First-principles data

Within r2SCAN, RhCuGe (Pnma) is found to have a shear modulus of 38 GPa and a Young's modulus of 106 GPa.
Within r2SCAN, PtAgPb (Cmcm) is found to have a bulk modulus of 101 GPa.
CdSeO4·H2O (P21/c) was studied in r2SCAN, where its formation energy equals -1.03 eV per atom. As measured, CdSeO4(H2O) (phase not stated) has a formation enthalpy of -943.05 kJ/mol (298.15 K, solution calorimetry).
Within r2SCAN+rVV10, K2AgTaS4 (Fddd) is found to have a formation energy of -1.18 eV per atom.
Within r2SCAN, Nb4C3 (Pm-3m) is found to have a volume of 12.6 Å³ per atom.
Within r2SCAN, Sr4CoO5 (Pmmm) is found to have a density of 5.16 g/cm³, an energy above competing phases of 32 meV/atom and a cohesive energy of 5.20 eV/atom.
Mn2CoPdN (P4/mmm) was studied in r2SCAN, where its theoretical band gap equals 0.00 eV.
Zn2FeInO5 (P63/mmc) was studied in r2SCAN+U, by a search for non-collinear orders, where its net moment with spins free to turn equals 0.00 μB per formula unit.
Within DD-r2SCANH with spin-orbit coupling, KSbSe2 (C2/c) is found to have a theoretical band gap of 2.07 eV.
Within r2SCAN+rVV10, Rb2CoI4 (P21/m) is found to have a formation energy of -1.12 eV per atom.
Sr2ThF8 (I4/mmm) (spin polarisation off) was studied in r2SCAN+rVV10, where its volume equals 17.3 Å³ per atom.
CsBr2F (Cm) was studied in r2SCAN+rVV10, where its formation energy equals -1.48 eV per atom.
NaWSbO6 (Pc) was studied in r2SCAN, where its density equals 6.44 g/cm³ and its cohesive energy equals 5.16 eV/atom.
Within HSE06, KRa2Nb3O10 (P1) is found to have a theoretical band gap of 3.40 eV.
Y2Ti2O5Se2 (I4/mmm) was studied in HSE06, where its theoretical least direct gap equals 1.28 eV, its density equals 4.94 g/cm³ and its energy above competing phases equals -13 meV/atom.
Within r2SCAN, Hf2Ni2Sn (P3m1) is found to have a net magnetic moment of 0.00 μB per atom.
Within r2SCAN+U, CoF3 (I41/a) is found to have an energy above competing phases of 27 meV/atom.
Bi2ZnTiO6 (P4mm) was studied in HSE06+D3, where its net magnetic moment equals 0.00 μB per atom.
TiVF6 (Fm-3m) was studied in r2SCAN+U (remark: the magnetic order is undecided), where its largest atomic moment equals 2.10 μB, its magnetisation equals 0.29 T and its lead of parallel spins over the best other order equals 0.5 meV per magnetic atom.
HgAu2S2 (C2/m) was studied in r2SCAN+rVV10, where its volume equals 23.9 Å³ per atom.
CsTbCdTe3 (Cmcm) was studied in PBE (remark: 4f moments left out), where its net magnetic moment equals 0.00 μB per atom.
Within r2SCAN+rVV10, K3Sc3Zr2O10 (Cm) is found to have a net magnetic moment of 0.00 μB per atom.
Within PBE, Be3B2O3N2 (Cmc21) is found to have a bulk modulus of 265 GPa.
Within r2SCAN+rVV10, BaMgSiS4 (Ama2) is found to have a volume of 25.3 Å³ per atom.
Y2Ir6P (R-3m) was studied in r2SCAN, where its formation energy equals -0.61 eV per atom.
SrCaCu2P2 (P63/mmc) was studied in HSE06, where its formation energy equals -0.92 eV per atom.
Li2MoTcO6 (R3) was studied in r2SCAN+U, where its formation energy equals -2.03 eV per atom.
Within r2SCAN, Nb2OsB2 (P4/mnc) is found to have a density of 11.06 g/cm³, an energy above competing phases of 24 meV/atom, a cohesive energy of 7.34 eV/atom and a states at Fermi level of 0.45 per eV per atom.
Within r2SCAN+rVV10, Cs2AgCuCl6 (Fm-3m) is found to have a density of 4.33 g/cm³, an energy above competing phases of 11 meV/atom, a cohesive energy of 3.11 eV/atom and a states at Fermi level of 0.27 per eV per atom.
YRhSn2 (Cmcm) was studied in r2SCAN, where its net magnetic moment equals 0.00 μB per atom.
Within r2SCAN, Ba3PtSn (Pnma) is found to have a volume of 42.0 Å³ per atom.
Within HSEsol, CaGeN2 (I-42d) is found to have a theoretical band gap of 4.17 eV.